First-principles data

[rev-vdW-DF2] PtSSe (space group No. 11), ultrathin sheet, 1L: E_vac − E_VBM = 6.09 eV
[PBEsol] Hf4C3N (space group No. 166), boron at the carbon position (site 2 of 2), 1 out of 12: a-axis lattice constant = 3.249 angstrom, length of lattice vector c = 31.77 angstrom, mean distance between the dopant and its 6 nearest neighbours = 2.318 angstrom, relative change in volume per atom = 0.644 %
[LDA] Cs4Pb2SnGeI12 (space group No. 6): average distance between Sn and its 6 nearest neighbours = 3.147 angstrom, average distance between Ge and its 6 nearest neighbours = 3.014 angstrom
[SCAN] molybdenum trioxide-II (remark: doubtful): hole effective mass m_h* harmonically averaged over directions = 1.709 m_0
[MACE-MPA-0 (machine-learned potential)] Al2AsN (space group No. 8), (010) slab, thickness t = 3.6 Å: surface energy γ = 0.42 J/m2
[PBEsol] cesium magnesium chloride (CsMgCl3) (space group No. 194), (10-10) slab, thickness t = 12.5 Å: average nearest-neighbor distance ⟨d_NN⟩ = 2.687 angstrom, film thickness (nucleus to nucleus) = 10.19 angstrom, smallest interatomic separation = 2.464 angstrom
[revPBE] w-BN (space group P63mc), (10-10) surface, 4.4 Å film (remark: doubtful: it includes the strain energy of another functional's geometry): surface energy γ = -0.67 J/m2
[PBEsol] Au3Cu3Sn2 (space group No. 38), silver at the gold position (site 2 of 2), x_Ag = 16.7%: a-axis lattice constant = 4.343 angstrom, unit-cell edge length b = 6.048 angstrom, length of lattice vector c = 10.05 angstrom, mean distance between the dopant and its 12 nearest neighbours = 2.878 angstrom, relative change in volume per atom = -0.283 %
[PBEsol] TaMnSi4 (space group No. 12), (100) slab, thickness t = 11.7 Å: net spin moment = 0.22 Bohr magnetons per atom
[PET-OMAD-S (machine-learned potential)] molybdenum diphosphide (MoP2) (space group No. 36), (010) slab, thickness t = 22.3 Å: surface energy γ = 1.45 J/m2
[PBEsol] Ag4SeTe (space group No. 7), neutral selenium-on-tellurium antisite, 24 atoms/cell: theoretical ε(lowest unoccupied) − ε(highest occupied) = 0.039 eV
[PBEsol] hexagonal-diamond Ge (space group P63/mmc), (10-10) surface, 6.9 Å film, hydrogen-capped: surface energy referenced to the bulk and molecular H2 = 0.325 J/m2